Computed values

Calculations on the reaction of H₃PO₄ with the zirconium silicate model compound ZrF₃-OSi(OH)₃ to break the Zr–O bond under aqueous conditions (alternative path (not the lowest found) with the incoming ligand adding to the metal first, 3 extra explicit waters, 1 M etchant) with PBE0-D3(BJ)/SMD//B3LYP-D4 (remark: this method missed its lab check; the metal has fewer neighbors than in many solids, so may react far more easily than its film; the metal may hold too few waters; ωB97M-V's barriers on metals are below measured ones; forms with a further bridge, which can be much lower, were left out) yield a Gibbs free energy barrier at 25 °C (largest rise from the reactants or any preceding minimum) of 36.2 kJ mol⁻¹.
Calculations on the band of the C-C stretch of CH bonded to two C, Pt and Ru (mixed with the bend of CH bonded to two C, Pt and Ru; C-C stretch of C bonded to three C and Pt; the higher in wavenumber of 2 such; one mode per cell) at the reacting site after the step Pt(MeCp)Me3 → C9H15Pt* + H* (Pt(MeCp)Me3 dissociates at a C-H bond of the ring's methyl) on bare Ru(0001) (1.0 nm² cell) with DFT (PBEsol) (remark: not checked against measurements; the product may have lower forms) yield an IR intensity per cell with the field normal to the surface of 0.0 km/mol.
Calculations on an Ag atom occupying an In lattice site (AgIn) in AlInP₂ [P-4m2, tetragonal] (optimal growth conditions for doping, Ag at 0 eV and In at -0.68 eV on a chemical-potential scale where the pure elements are 0) with r²SCAN with HSE06 band edges + a polaron self-interaction correction (remark: not checked against measurements) yield a formation energy (charge -1, Fermi level at VBM) of 2.64 eV and an E_form (E_F at midgap) of 1.51 eV.
With r²SCAN+rVV10, we obtain for a substrate-free HfO₂ film 6 cation layers thick, cut parallel to the (101) plane of the tetragonal P42/nmc crystal (indexed on a 3.6 × 3.6 × 5.2 Å cell, with 2 H2O taken up on each face, doped with 2 N for O and 1 O vacancy per 45 Å² cell, dopants in the second cation layer at the face with the lower vacuum level before doping) (remark: not checked against measurements; includes the doped film's leaving its phase) an energy to dissolve nitrogen, consuming NH₃ and producing H₂O of 2.664 eV per N.
With RPBE//rev-vdW-DF2, we obtain for the reaction AlCpCl* → Al(Cp)* + Cl* on Al-terminated NiAl(100) (remark: an adsorbate's ring lies on the surface, and has nearly left its metal) an activation energy from the adsorbed reactant of 0.41 eV.
With r²SCAN+rVV10, we obtain for the reaction SnCl4(g) → SnCl3* + Cl* (dissociative adsorption) at two top atoms that face each other across a trough (bare Si and bare Si) on otherwise H-covered Si(110) (1.25 nm² cell) (remark: this method missed its lab check on barriers; no saddle was found) an E_a (relative to the path's starting point) of 0.00 eV.
Calculations on an I atom (in H2ISi; bonded to Si, and to Zn of the surface) of reacted SiH2I2 (split into H2ISi (on O and Zn) and I (on Zn)) on bare wurtzite ZnO(10-10) (coverage 0.75 per nm²) with HSE06 ΔSCF on r²SCAN+rVV10 geometries (remark: not checked against measurements; other products may be lower) yield an I 3d5/2 core-level shift (CLS) from the line of I bound to Si in gas-phase SiH₂I₂ of -0.78 eV.
With r²SCAN with half a core hole, we obtain for an O atom (neighbours Ga at 1.86 Å (which has 4 O), Ga at 1.86 Å (4 O), Ga at 2.04 Å (5 O)) in amorphous ternary oxide containing gallium and zinc in a mole ratio of 2 to 1 (sample 7, generated by quenching, no defect introduced, smeared by 1 eV, energy axis anchored to the peak position measured for ZnO) (remark: such values missed their lab check; a learned potential made the glass) an O K-edge absorption threshold (taken at a cross-section of 0.25 Mb) of 532.65 eV, an intensity-weighted mean energy of the O K-edge absorption (528–548 eV) of 539.12 eV, an O K-edge NEXAFS peak position (1st of 2) of 536.1 eV and an O K-edge absorption peak energy (2nd of 2 peaks) of 538.3 eV.
With r2SCAN meta-GGA, we obtain for the B-Zr pair (BAl–ZrAl) in aluminum nitride (charge -1, Cs symmetry, local vibrational mode: the 2nd highest of 2) (remark: may lie within the host's longitudinal optical band) a proportion of the vibrational mode's kinetic energy localised on the boron of the defect of 0.53, a mode kinetic energy fraction on N at 1.54 Å from the defect B atom (higher value of 2 such neighbors) of 0.12, a kinetic energy distribution (KED) fraction for the more weakly contributing of 2 N atoms located 1.54 Å from the defect B of 0.10, a modal KE fraction (N neighbour, 1.44 Å from defect B) of 0.03 and an angle between the c axis and the displacement of the defect B atom of 90 degrees.
With r²SCAN+rVV10 with HSE06 band edges, we obtain for Pd in an interstitial position (Pdᵢ) in rhombohedral molybdenum disulphide (growth conditions chosen to minimise the dopant's formation energy, Pd chemical potential -0.01 eV referenced to the element) (remark: not converged with the cell's size; a lower state may be missing; not checked against measurements) a formation energy (charge +1, Fermi level at VBM) of 1.34 eV.
Calculations on diffusion of the interstitial B along the Σ3 (112)[1-10] symmetric tilt grain boundary in CsCl-type RuAl with RPBE (remark: not checked against measurements) yield a migration barrier along [1-10] of 1.75 eV, a migration barrier along [11-1] of 2.41 eV, a lowest-direction migration energy relative to bulk of 0.45 eV and a migration barrier in the easiest direction minus the bulk's, plus the segregation energy of -0.83 eV.
With PBEsol on r²SCAN geometries, we obtain for Ca impurity in purple gold [Fm-3m, cubic] (rich limits from the elemental reference phases or the onset of spontaneous vacancy formation, neglecting secondary compound phases) (remark: the same calculation in r2SCAN missed its lab check; may not be converged with the cell's size; this route is in doubt) an equilibrium activation energy for diffusion by the Al vacancy mechanism, relative to its most stable site (Au-rich limit) of 1.70 eV and an activation energy for Al-vacancy-mediated diffusion at equilibrium under Al-rich conditions, referenced to the most stable site of 2.38 eV.
Calculations on C_O + F near the interface of amorphous SiO₂ on amorphous InGaZnO₄ (distance from interface 1 into the amorphous InGaZnO₄: 4.0 Å) with HSE06 hybrid DFT (remark: one site in one model) yield a M_tot (spin) for charge state +5 of 0.00 μB.
Calculations on the reaction N2H4(g) → NH2* + NH2* (dissociative adsorption; NH2 goes to the N atom and NH2 to the In atom) at two top atoms that face each other across a trough (bare In and bare N) on unpassivated clean InN(10-10) surface (cell cross-section 1.61 nm² parallel to the surface) with r²SCAN+rVV10 yield a product-state bond length of the newly formed N–N bond of 1.46 Å and a formed N-In bond length in the final state (FS) of 2.29 Å.
With harmonic transition-state theory on RPBE//rev-vdW-DF2, we obtain for the reaction CH2N* → CH2* + N* on Al/Cu-terminated θ-CuAl2(101) (remark: the surface itself rearranges; a lower minimum than the products' lies just after the saddle) a common logarithm of the rate constant of the back reaction in s⁻¹ per site, at 300 °C and unit coverages of -1.2.
Calculations on a Cl atom (bonded to Si; one of 5 alike) of intact adsorbed Si2Cl6 on bare TiO₂ anatase (101) surface (surface coverage 0.86 nm⁻²) with r²SCAN ΔSCF on r²SCAN+rVV10 geometries (remark: not checked against measurements; at best metastable, as a reacted form is lower) yield a Cl 2p3/2 core-level shift (CLS) from the line of Cl bound to Si in gas-phase Si₂Cl₆ of -0.59 eV, an initial-state component of the Cl 2p3/2 binding energy shift with respect to Cl bound to Si in gaseous Si₂Cl₆ of 0.42 eV and a Cl 2p3/2 BE shift due to final-state effects, referenced to Cl bound to Si in Si₂Cl₆ vapor of -1.01 eV.
With r²SCAN+rVV10, we obtain for the reaction HF(g) → HF(surface, split or whole) on OH-terminated a-SiO₂ with 1.4 HF/nm² adsorbed (rearranged structure) (simulation cell with a 1.45 nm² cross-section parallel to the surface) (remark: not checked against measurements; a rebuilt layer, which a real surface needn't reach; one patch of a glass that a learned potential made) a mean reaction energy between zero coverage and this coverage of -1.23 eV and a ΔE_r averaged over the coverage interval starting at 0.7 nm⁻² and ending at this coverage of -1.25 eV.
With rev-vdW-DF2, we obtain for a pair of identically oriented GaS monolayers stacked as AbbA BccB (+4% in-plane biaxial strain, sites labeled bottom to top, uppercase for anions and lowercase for cations) (remark: not checked against measurements) an E_VBM − E_vac (top side) of -5.984 eV and a conduction band edge with respect to the vacuum level above the slab of -4.812 eV.
With r²SCAN on HSE06 geometries, we obtain for the Ga-O pair (Ga_In–Oᵢ) in c-indium(III) oxide (charge +1, spin 1/2, on the In site with 6 O at a mean 2.19 Å, about C1 symmetry, nucleus: In with 6 O at 2.13 to 2.24 Å, 4.7 Å from the atom with the most spin) (remark: the isotropic part lacks core polarization) a Fermi contact hyperfine parameter a of ¹¹⁵In of -15.9 MHz and a b(¹¹⁵In) (A∥ = a + 2b) of 1.53 MHz.
With r2SCAN meta-GGA, we obtain for interstitial Sb (Sbᵢ) diffusion in tungsten mononitride [Pm-3m, cubic] a net atomic charge of Sb from Bader analysis, lowest-energy state of 1.31 e, a magnetic moment of the antimony atom in the minimum-energy configuration of 0 μB, a relaxation volume Ω_rel of the lowest-energy state of 13.6 Å^3 and a shortest Sb-N distance in the lowest-energy state of 2.11 Å.
Calculations on the third transition state in the aqueous cleavage of the Nb-N bond of NbO(OH)2-NHNbO(OH)2 (a cluster model of the oxidised surface of a nitride of Nb) by H3PO4 (3 further explicit waters, etchant at 1 mol/L, a path on which the metal first binds the new group; at this point: Nb-N breaks) with B3LYP-D4/C-PCM yield a d(Nb–N) for the bond to the leaving group of 2.996 Å and an imaginary frequency magnitude of 46 cm-1.
With HSE06 hybrid DFT, we obtain for an O-vacancy–2H complex near the interface of a SiO₂ overlayer on the polar GaN faces (1.4 Å into amorphous SiO₂ from interface 2 (N face, (000-1), of GaN)) (remark: one site in one model; a metastable level; the passivant doesn't stay bonded at the defect; the defect moves or rebonds away from this site; includes a wider rearrangement of the stack; this method missed its lab check) an ε(+3/+2) − E_VBM, GaN of 1.09 eV.
Calculations on the IrO(CH₂CHCH₂)/Ir(100) adsorption system with optB88-vdW//rev-vdW-DF2 (remark: the same calculation in rev-vdW-DF2 missed its lab check) yield a formation energy taking Ir(s), CH₄(g), H₂O(g) and H₂(g) as the reference states of 2.41 eV.
With DD-PBE0 on HSE06 geometries, we obtain for the Al-N pair (AlZr–NO) in HZO [Pc, monoclinic] (polar orthorhombic phase, Hf and Zr in alternate (001) planes, charge +1, spin 1/2, on the O site with 1 Hf and 2 Zr at a mean 2.11 Å, about C1 symmetry, nucleus: Zr with 7 O at 2.09 to 2.31 Å, 3.13 Å from the atom with the most spin) (remark: the isotropic part lacks core polarization) an anisotropic component (A∥ − A_iso)/2 of the ⁹¹Zr hyperfine tensor of -2.44 MHz.